At the DFT (LDA) level, a parallel MoSi$_{2}$N$_{4}$ bilayer sliding from AbBcBbA BcCaCcB to AbBcBbA CaAbAaC stacking (at +4% biaxial strain, sites lettered from the bottom, anions in capitals) (remark: not checked against measurements; the LDA lacks long-range dispersion) shows an interlayer binding energy per unit area of 10.43 meV Å⁻².
At the optB86b-vdW level, a 6-layer WS$_{2}$ slab with layer registry AbA BcB CaC AbA CaC AbA, anions in capitals (sites lettered from the bottom, anions in capitals) (remark: not checked against measurements; this method probably binds layers somewhat too strongly) shows a binding energy per pair of adjacent layers of 25.14 meV Å⁻².
According to rev-vdW-DF2, a bilayer of α-In2Se3-type In2Te3 (fourfold side down) sliding from AbBcA BcCaB to AbBcA CaAbC stacking (sites lettered from the bottom, anions in capitals) (remark: not checked against measurements; rough, as the gap is nearly or fully closed; a layer's own planes slip at some shifts, so it may keep its form only by symmetry; sensitive to the choice of valence shells) has an interlayer binding energy (in AbBcA BcCaB stacking) of 18.04 meV/Å² and a peak interlayer shear stress (out of AbBcA BcCaB stacking) of 490 MPa.
According to r2SCAN+rVV10, a 5-layer stack of InSe in AbbA BccB CaaC BccB CaaC stacking (sites lettered from the bottom, anions in capitals) (remark: not checked against measurements) has a binding energy per pair of adjacent layers of 14.89 meV Å⁻², an out-of-plane potential difference (top minus bottom, in vacuum) of -1.1 mV and a perpendicular 2D polarization P$_{⊥}$ (positive from bottom to top) of -0.010 pC/m.
According to rev-vdW-DF2, a 4-layer stack of BN in Ab Bc Cb Ba stacking (sites lettered from the bottom, anions in capitals) (remark: not checked against measurements; this method probably binds layers somewhat too strongly) has a binding energy per pair of adjacent layers of 21.08 meV Å⁻².
According to rev-vdW-DF2, parallel bilayer GaSe sliding from the AbbA BccB to the AbbA CaaC configuration (at +4% biaxial strain, sites lettered from the bottom, anions in capitals) (remark: not checked against measurements; sensitive to the choice of valence shells) has an interlayer binding energy per unit area of 15.53 meV Å⁻², a sliding activation barrier E$_{a}$ of 18.45 meV per unit cell, an interlayer slip barrier per unit interface area of 1.377 meV Å⁻² and a maximum interlayer shear stress of 307 MPa.
At the rev-vdW-DF2 level, a bilayer of BiTeI (Te-Bi-I from the bottom) sliding from AbC AcB to AbC BaC stacking (sites lettered from the bottom, anions in capitals) (remark: not checked against measurements; sensitive to the choice of valence shells) shows an interlayer binding energy per unit area for the AbC BaC stacking of 15.22 meV Å⁻², a sliding energy barrier from AbC BaC stacking of 23.44 meV per unit cell, an E$_{b}$ per area for sliding from AbC BaC stacking order of 1.428 meV Å⁻², a sliding energy barrier from AbC AcB stacking of 19.79 meV per unit cell and a peak interlayer shear stress (AbC BaC start) of 291 MPa.